Simulation summary

Calculations on a Zn atom (bonded to 5 O; to 4 O without the defect; 2.65 Å from the defect) at interstitial H (charge -1; as a hydroxyl; nearest metals Zn at 2.1 Å, Ga at 2.4 Å, In at 2.5 Å, Zn at 2.6 Å and Zn at 2.7 Å) in amorphous InGaZnO4 with DFT-r2SCAN (remark: not checked against measurements; a learned potential made the glass; metals trap two of the electrons, and in HSE06 such forms are almost never as stable as charge +1; includes a lasting rearrangement of the glass; without the cell's charged background, about 0.2 eV higher per unit of positive charge; with the core hole its sign may differ) yield an initial-state Zn 1s binding-energy shift (relative to its element's mean in the defect-free film) of 0.03 eV and an initial-state Zn 1s binding-energy shift (relative to the same atom without the defect) of 0.27 eV.